LaAuGa2Al (Imm2); DFT-r2SCAN; PDOS(E$_{F}$) of lanthanum 5d orbitals per eV per atom of La 0.39; PDOS(E$_{F}$) of lanthanum 4f orbitals per eV per atom of La 0.066; PDOS(E$_{F}$) of gold 5d orbitals per eV per atom of Au 0.051; PDOS(E$_{F}$) of gallium 4s orbitals per eV per atom of Ga 0.024; PDOS(E$_{F}$) of gallium 4p orbitals per eV per atom of Ga 0.16; PDOS(E$_{F}$) of aluminum 3p orbitals per eV per atom of Al 0.19
Cu$_{7}$Ge$_{3}$ (C2/m); DFT-r2SCAN; PDOS(E$_{F}$) of copper 3d orbitals per eV per atom of Cu 0.11; PDOS(E$_{F}$) of germanium 4s orbitals per eV per atom of Ge 0.097; PDOS(E$_{F}$) of germanium 4p orbitals per eV per atom of Ge 0.40